First-principles data

With DFT (r2SCAN), we obtain for an O atom (bonded to 3 In and 1 Zn; 2.92 Å from the defect) at an O vacancy holding two H (charge +2; as one H on metal and a hydroxyl; the missing O was bonded to 2 In and 2 Zn; nearest metals Zn at 1.9 Å, In at 2.1 Å, Zn at 2.6 Å, In at 3.0 Å and In at 3.6 Å) in amorphous In-Zn-O with In:Zn = 1:1 (remark: not checked against measurements; a learned potential made the glass; without the cell's charged background, about 0.2 eV higher per unit of positive charge; with the core hole its sign may differ) an initial-state O 1s core-level binding energy shift relative to the O average in the defect-free film of 0.20 eV and an initial-state O 1s core-level shift (CLS) from the same atom's binding energy in the pristine structure of -0.03 eV. With r²SCAN ΔSCF on r²SCAN+rVV10 geometries, we obtain for a surface Cu atom (bonded to 7 Cu, and to O of the adsorbate; 0.1 Å above the adsorbate-free surface's top heavy atom; one of 2 alike) beside the adsorbed product of the step H2O → OH* + H* (H2O dissociates at a bond to H) on clean Cu(110) surface (coverage 0.93 per nm²) (remark: the product may have lower forms) a binding energy of the Cu 2p3/2 photoemission line (zero at the Fermi level, calibrated using one measured line) of 932.18 eV, a Cu 2p3/2 binding energy shift relative to the substrate peak of -0.62 eV, a Cu 2p3/2 BE shift from the substrate line (initial-state part only) of -0.60 eV and a screening component of the substrate-referenced copper 2p3/2 binding-energy shift of -0.02 eV.